Calculated properties

the gas-phase reaction [ZnH(OEt)]2 → 2 ZnH(OEt) by a collision-limit estimate on r2SCAN-D4//PBE0-D3(BJ) (remark: not checked against measurements) => log10 of an upper bound on the high-pressure rate constant in s⁻¹ (200 °C) 1.1, log10 of an upper bound on the high-pressure rate constant in s⁻¹ (300 °C) 4.2, log10 of an upper bound on the high-pressure rate constant in s⁻¹ (400 °C) 6.4
gas-phase reaction In(dmap) → In + dmap, dmap: 1-dimethylamino-2-propoxo by a collision-limit estimate on CCSD(T)//PBE0-D3(BJ) (remark: not checked against measurements; spin-orbit coupling is treated only roughly) => log10 of an upper bound on the high-pressure rate constant in s⁻¹ (200 °C) -25.6, log10 of an upper bound on the high-pressure rate constant in s⁻¹ (300 °C) -18.2, log10 of an upper bound on the high-pressure rate constant in s⁻¹ (400 °C) -13.0
the gas-phase reaction [InF]2 → 2 InF by a collision-limit estimate on ωB97M-V//PBE0-D3(BJ) (remark: not checked against measurements) => log10 of an upper bound on the high-pressure rate constant in s⁻¹ (200 °C) 1.5, log10 of an upper bound on the high-pressure rate constant in s⁻¹ (300 °C) 4.0, log10 of an upper bound on the high-pressure rate constant in s⁻¹ (400 °C) 5.9
gas-phase reaction La(mmp)3 → La(mmp)2 + mmp, mmp: 1-methoxy-2-methyl-2-propoxo by a collision-limit estimate on ωB97M(2)//PBE0-D3(BJ) (remark: not checked against measurements; the functionals disagree widely) => log10 of an upper bound on the high-pressure rate constant in s⁻¹ (200 °C) -37.1, log10 of an upper bound on the high-pressure rate constant in s⁻¹ (300 °C) -26.9, log10 of an upper bound on the high-pressure rate constant in s⁻¹ (400 °C) -19.8
gas-phase reaction Zr(NCO)(NMe2)3 → Zr(NMe2)3 + NCO by a collision-limit estimate on ωB97M-V//PBE0-D3(BJ) (remark: not checked against measurements) => log10 of an upper bound on the high-pressure rate constant in s⁻¹ (200 °C) -39.7, log10 of an upper bound on the high-pressure rate constant in s⁻¹ (300 °C) -29.5, log10 of an upper bound on the high-pressure rate constant in s⁻¹ (400 °C) -22.3
gas-phase reaction Ru(dmp)3 → Ru(dmp)2 + dmp, dmp: 3-dimethylaminopropyl by a collision-limit estimate on r2SCAN-D4//PBE0-D3(BJ) (remark: not checked against measurements) => log10 of an upper bound on the high-pressure rate constant in s⁻¹ (200 °C) 1.6, log10 of an upper bound on the high-pressure rate constant in s⁻¹ (300 °C) 5.1, log10 of an upper bound on the high-pressure rate constant in s⁻¹ (400 °C) 7.5
gas-phase reaction TaCl4(NC4H8) → TaCl4 + NC4H8, NC4H8: pyrrolidino by a collision-limit estimate on ωB97M(2)//PBE0-D3(BJ) (remark: not checked against measurements) => log10 of an upper bound on the high-pressure rate constant in s⁻¹ (200 °C) -16.4, log10 of an upper bound on the high-pressure rate constant in s⁻¹ (300 °C) -10.0, log10 of an upper bound on the high-pressure rate constant in s⁻¹ (400 °C) -5.6
gas-phase reaction WOF4(PH3) → WOF4 + PH3 by a collision-limit estimate on r2SCAN-D4//PBE0-D3(BJ) (remark: not checked against measurements) => log10 of an upper bound on the high-pressure rate constant in s⁻¹ (200 °C) 11.5, log10 of an upper bound on the high-pressure rate constant in s⁻¹ (300 °C) 12.3, log10 of an upper bound on the high-pressure rate constant in s⁻¹ (400 °C) 12.8
gas-phase reaction BF2Cl → BF2 + Cl by a collision-limit estimate on CCSD(T)//PBE0-D3(BJ) (remark: not checked against measurements) => log10 of an upper bound on the high-pressure rate constant in s⁻¹ (200 °C) -38.7, log10 of an upper bound on the high-pressure rate constant in s⁻¹ (300 °C) -29.0, log10 of an upper bound on the high-pressure rate constant in s⁻¹ (400 °C) -22.2
gas-phase reaction Ti(OMe)3(OSiMe3) → Ti(OMe)3 + OSiMe3 by a collision-limit estimate on CCSD(T)//PBE0-D3(BJ) (remark: not checked against measurements) => log10 of an upper bound on the high-pressure rate constant in s⁻¹ (200 °C) -32.2, log10 of an upper bound on the high-pressure rate constant in s⁻¹ (300 °C) -22.9, log10 of an upper bound on the high-pressure rate constant in s⁻¹ (400 °C) -16.3
gas-phase reaction SnCl(NMe2)3 → SnCl(NMe2)2 + NMe2 by a collision-limit estimate on r2SCAN-D4//PBE0-D3(BJ) (remark: not checked against measurements) => log10 of an upper bound on the high-pressure rate constant in s⁻¹ (200 °C) 1.1, log10 of an upper bound on the high-pressure rate constant in s⁻¹ (300 °C) 4.6, log10 of an upper bound on the high-pressure rate constant in s⁻¹ (400 °C) 7.0
the gas-phase reaction Zr(CH2Ph)(NMe2)3 → Zr(NMe2)3 + CH2Ph by a collision-limit estimate on ωB97M-V//PBE0-D3(BJ) (remark: not checked against measurements) => log10 of an upper bound on the high-pressure rate constant in s⁻¹ (200 °C) -11.4, log10 of an upper bound on the high-pressure rate constant in s⁻¹ (300 °C) -5.9, log10 of an upper bound on the high-pressure rate constant in s⁻¹ (400 °C) -2.1
gas-phase reaction Zn(acac)2 → Zn(acac) + acac, acac: acetylacetonato by a collision-limit estimate on PBE0-D3(BJ) (remark: not checked against measurements) => log10 of an upper bound on the high-pressure rate constant in s⁻¹ (200 °C) -23.5, log10 of an upper bound on the high-pressure rate constant in s⁻¹ (300 °C) -15.7, log10 of an upper bound on the high-pressure rate constant in s⁻¹ (400 °C) -10.2
gas-phase reaction [Mg(OH)2]2 → 2 Mg(OH)2 by a collision-limit estimate on ωB97M(2)//PBE0-D3(BJ) (remark: not checked against measurements) => log10 of an upper bound on the high-pressure rate constant in s⁻¹ (200 °C) -12.5, log10 of an upper bound on the high-pressure rate constant in s⁻¹ (300 °C) -7.0, log10 of an upper bound on the high-pressure rate constant in s⁻¹ (400 °C) -3.2
the gas-phase reaction MoH4 → MoH3 + H by a collision-limit estimate on ωB97M-V//PBE0-D3(BJ) (remark: not checked against measurements) => log10 of an upper bound on the high-pressure rate constant in s⁻¹ (200 °C) -9.8, log10 of an upper bound on the high-pressure rate constant in s⁻¹ (300 °C) -5.1, log10 of an upper bound on the high-pressure rate constant in s⁻¹ (400 °C) -1.8
gas-phase reaction [SiF2]2 → 2 SiF2 by a collision-limit estimate on ωB97M(2)//PBE0-D3(BJ) (remark: not checked against measurements; at the collision or kT/h limit) => log10 of an upper bound on the high-pressure rate constant in s⁻¹ (200 °C) 13.0, log10 of an upper bound on the high-pressure rate constant in s⁻¹ (300 °C) 13.1